With DFT-r2SCAN, we obtain for Zr₂N₂Te [P6₃/mmc] a volume of 17 Å^3/atom. Calculations on KP₃ [I4/mcm] with DFT (LDA) yield a volume of 27 Å^3/atom. Calculations on SrBe₂PAs [I4mm] with PBEsol+D3(BJ) yield a volume of 17 Å^3/atom. With HSE03, we obtain for Co₂PdSn₄ [R3̄m] (biaxial ε_∥ = +0.75%, (0001) plane) a volume of 19 Å^3/atom. Calculations on NbAuLi [Cmme] (at a pressure of 3 GPa) with SG4 yield a volume of 16 Å^3/atom. Calculations on MgAl₂SnO₆ [R3] (biaxial ε_∥ = +1.5%, (0001) plane) with DFT-r2SCAN yield a volume of 10 Å^3/atom. Calculations on Si₂GeC [Cm] with PET-OMat-S (machine-learned potential) yield a volume of 15 Å^3/atom. Calculations on CdGaAlSeS₂Te [P1] with DFT-PBEsol yield a volume of 25 Å^3/atom. With BEEF-vdW, we obtain for RbSiH₂ [C2] a volume of 26 Å^3/atom. Calculations on AlBP₂ [P3m1] with mBEEF yield a volume of 16 Å^3/atom. With PET-OMat-S (machine-learned potential), we obtain for Fe5Al4Si [P4/mmm] (+3% biaxial strain in the (110) plane) a volume of 12 Å^3/atom. With SevenNet-l3i5 (machine-learned potential), we obtain for rock-salt BaO [Fm-3m] a volume of 22 Å^3/atom.